First-principles data

Ba2MgP2 (barium magnesium phosphide) (space group #36)
functional: DFT (LDA)
direction-averaged hole mass m_h (harmonic mean): 0.467 m_e

I6LiRbTe (space group #149)
functional: HISS
remark: doubtful
direction-averaged hole mass m_h (harmonic mean): 4.632 m_e

AsBa2Cd4P2Sb (space group #107)
functional: GLLB-SC
direction-averaged hole mass m_h (harmonic mean): 0.362 m_e

Al3TaO7 (aluminum tantalum oxide) (space group #20)
functional: DFT-PBEsol
remark: doubtful
direction-averaged hole mass m_h (harmonic mean): 1.889 m_e

MgZnO2 (space group R3m), +2% biaxial strain in the (0001) plane, other dimensions held
functional: GLLB-SC
remark: doubtful
direction-averaged hole mass m_h (harmonic mean): 0.898 m_e

BaN4Si2Zn (space group #82)
functional: vdW-DF
direction-averaged hole mass m_h (harmonic mean): 1.459 m_e

ordered AlP0.8As0.2 (space group #119)
functional: DFT-r2SCAN
direction-averaged hole mass m_h (harmonic mean): 0.380 m_e

ZnInF5 (zinc indium fluoride) (space group #15)
functional: MGGAC
remark: doubtful
direction-averaged hole mass m_h (harmonic mean): 2.053 m_e

RuNO2F6 (space group Cmmm)
functional: r²SCAN+rVV10
remark: doubtful
direction-averaged hole mass m_h (harmonic mean): 5.259 m_e

HfSi2GeO8 (space group Cmm2)
functional: GAM
direction-averaged hole mass m_h (harmonic mean): 1.814 m_e

ScIn2AlN4 (space group R-3m)
functional: DFT-PBEsol
direction-averaged hole mass m_h (harmonic mean): 0.575 m_e
polycrystalline shear modulus in the Voigt-Reuss-Hill approximation: 117.0 GPa
VRH-averaged elastic modulus E: 294.7 GPa
second-order elastic constant C11: 382.4 GPa
second-order elastic constant C12: 131.8 GPa

NaHfZrN3 (sodium hafnium zirconium nitride) (space group #12)
functional: DFT-r2SCAN
remark: doubtful
direction-averaged hole mass m_h (harmonic mean): 0.492 m_e

AgGeP (space group #160)
functional: SOGGA
remark: doubtful: the gap is so narrow that the bands may be inverted
direction-averaged hole mass m_h (harmonic mean): 0.264 m_e

B4BiPSb2 (space group #160)
functional: N12
remark: doubtful: the gap is so narrow that the bands may be inverted
direction-averaged hole mass m_h (harmonic mean): 0.209 m_e

CsF2H (space group #166)
functional: SCAN+rVV10
remark: doubtful
direction-averaged hole mass m_h (harmonic mean): 3.521 m_e

ScTaO4 (space group I41md)
functional: TASK
direction-averaged hole mass m_h (harmonic mean): 2.153 m_e

ordered Cs0.75Rb1.25Te (space group #6)
functional: DFT-PBEsol
direction-averaged hole mass m_h (harmonic mean): 1.338 m_e
maximum zone-centre vibrational frequency of the computational cell: 95.76 cm^-1
energy of mixing ΔE_mix (reference states: Cs2Te and Rb2Te, both in space group Pnma): 10.16 meV/atom

Ba2SrSb2 (barium strontium antimonide) (space group #164)
functional: vdW-DF-cx
direction-averaged hole mass m_h (harmonic mean): 0.239 m_e
polycrystalline shear modulus in the Voigt-Reuss-Hill approximation: 11.03 GPa
VRH-averaged elastic modulus E: 29.51 GPa
second-order elastic constant C11: 46.63 GPa
second-order elastic constant C12: 28.28 GPa

Hg4AsP7 (space group P1)
functional: DFT-r2SCAN
direction-averaged hole mass m_h (harmonic mean): 0.456 m_e
maximum zone-centre vibrational frequency of the computational cell: 455.3 cm^-1
energy of mixing ΔE_mix (reference states: HgP2 and HgAs2, both in space group Pna21): 7.145 meV/atom

Al2AsBP2 (space group #156)
functional: MVS
direction-averaged hole mass m_h (harmonic mean): 0.346 m_e

H2K2Se (space group #15)
functional: PBEsol+SOC
remark: doubtful
direction-averaged hole mass m_h (harmonic mean): 3.660 m_e

Al2SnTe (space group I-42d)
functional: EV93
direction-averaged hole mass m_h (harmonic mean): 0.353 m_e

Pb3S2Se (space group Immm)
functional: MS1
remark: doubtful
direction-averaged hole mass m_h (harmonic mean): 0.131 m_e

BrLaO4Sb2 (space group #123)
functional: DFT (LDA)
direction-averaged hole mass m_h (harmonic mean): 0.652 m_e
polycrystalline shear modulus in the Voigt-Reuss-Hill approximation: 44.09 GPa
VRH-averaged elastic modulus E: 112.0 GPa
second-order elastic constant C11: 181.4 GPa
second-order elastic constant C12: 86.47 GPa

BrClFr2K2O (space group #107)
functional: DFT-PBEsol
remark: doubtful
direction-averaged hole mass m_h (harmonic mean): 1.696 m_e

HfSe2IBr (space group C2)
functional: BEEF-vdW
direction-averaged hole mass m_h (harmonic mean): 2.459 m_e
energy of mixing ΔE_mix (reference states: HfSe2I2 and HfSe2Br2, both in space group C2/m): 8.251 meV/atom

MgHgZn2S4 (magnesium mercury zinc sulfide) (space group #160)
functional: r²SCAN-L
direction-averaged hole mass m_h (harmonic mean): 0.543 m_e

ScGaF6 (scandium gallium fluoride) (space group #148)
functional: DFT-PBEsol
remark: doubtful
direction-averaged hole mass m_h (harmonic mean): 4.520 m_e

Pb4S4SeSn (space group #166)
functional: HISS
remark: doubtful
direction-averaged hole mass m_h (harmonic mean): 0.122 m_e

K2SbScTe4 (space group #10)
functional: DFT-PBEsol
remark: doubtful
direction-averaged hole mass m_h (harmonic mean): 0.534 m_e

F8KRbSb2 (space group #5)
functional: DFT-r2SCAN
remark: doubtful
direction-averaged hole mass m_h (harmonic mean): 4.752 m_e

TaCoSi (tantalum cobalt silicide) (space group #216)
functional: MS2
remark: doubtful
direction-averaged hole mass m_h (harmonic mean): 0.672 m_e